Computed values

Task: estimate the HSE result for Y2CuTe3I [P3m1].
Answer: theoretical band gap 0.85 eV